Computed values

ferroelectric LiNbO3, interstitial W atom (W_i) by r²SCAN (remark: the guest may have taken a host atom's site) → tungsten Bader net charge at a total defect charge of +6 3.17 e, tungsten Bader net charge at a total defect charge of +5 2.86 e, tungsten Bader net charge at a total defect charge of +2 2.21 e
one Kr atom on free-standing monolayer h-BN with a ten-atom hole (two fused rings) whose 8 rim atoms each carry one H, the relaxed defect's two sides differ, and one is called the upper, in its physisorption well on the way out below by r²SCAN+rVV10 → calculated electronic bandgap at the Gamma point (periodic sheet, 94 atoms) 4.92 eV
non-crystalline AlF3, ligand transfer F* + AlCl(CH3)2 → Cl* + AlF(CH3)2, which hands Cl to a top Al atom (originally bonded to 5 F), 1.39 nm² cell by HSE06-D3(BJ)//r²SCAN+rVV10 (remark: r2SCAN+rVV10 missed its lab check on barriers; a higher saddle may lie on the way; a lower path may exist; one site of one small amorphous model; the barrier may be largely the molecule's release from another site) → forward activation barrier starting from the adsorbed reactant 1.05 eV, saddle-point energy relative to the separated reactants -1.00 eV, reverse activation energy from the adsorbed products 0.11 eV, overall activation energy with desorption included, taken as the largest climb from any state to a later one 2.14 eV
adsorbed ruthenium cluster of 5 atoms on clean α-MoO3(010), unreacted with the surface by GGA-PBEsol (remark: the same calculation in r2SCAN+rVV10 missed its lab check; may include a change of the surface itself; an atom lies within the surface) → energy of the heaped or upright form less the flat-lying form 0.86 eV